DFT results

r²SCAN predicts that one extra Au atom in 7% F fluorosilicate glass (SiOF) (charge q = 0, average of all cells) (remark: the glass is a bond-switching model) has a Bader charge of Au (at the transition state of migration) of 0.01 e, a net spin moment (at the transition state of migration) of 1 μB, a distance from Au to its nearest atom (at the transition state of migration) of 2.61 Å and a strain energy of the glass (at the transition state of migration) of 0.38 eV.

r2SCAN+rVV10 on rescaled PBEsol geometries predicts that adsorbed atomic Cl on the (100) surface of TiN (Fm-3m) (unreconstructed, with the step along [010], on the vicinal (501) surface with terraces 10.5 Å wide, one Cl per 8.4 Å of step) (remark: this method missed its lab check) has a binding energy to the step (from its best terrace site to its best step site, positive if it gathers at steps) of 0.92 eV, a change in the step energy per length (on moving the Cl from the terrace to the step) of -109 meV/Å, a log10 of the ratio of its best step site's occupancy to its best terrace site's (dilute Boltzmann estimate at 25 °C) of 15.5, a log10 of the ratio of its best step site's occupancy to its best terrace site's (dilute Boltzmann estimate at 200 °C) of 9.8 and a log10 of the ratio of its best step site's occupancy to its best terrace site's (dilute Boltzmann estimate at 400 °C) of 6.9.

GGA-PBEsol predicts that the band of the skeletal bend at C bonded to three C and Ru (the 2nd highest in wavenumber of 4 such; one mode per cell) at the reacting site after the step Ru(EtCp)2 → C14H17Ru* + H* (Ru(EtCp)2 dissociates at a C-H bond of an ethyl's CH3) on Ir(111) + 1/4 ML O (fcc hollows, 2×2) (simulation cell of 1.0 nm²) (remark: such values missed their lab check in r2SCAN+rVV10; the product may have lower forms) has a harmonic wavenumber of 639 cm-1.

HSE06 on r2SCAN geometries gives an In atom (bonded to 5 O; to 6 O without the defect; 2.59 Å from the defect) at an O vacancy (charge 0; the missing O was bonded to 2 In and 1 Ga; nearest metals Ga at 1.6 Å, In at 2.0 Å, In at 2.6 Å, In at 3.1 Å and In at 3.4 Å) in amorphous InGaO_x (In/Ga = 2/1) (remark: such values missed their lab check, which had only other elements; a learned potential made the glass; the sign means little, as η is near 1) a quadrupole coupling C_Q of ¹¹⁵In of -185 MHz.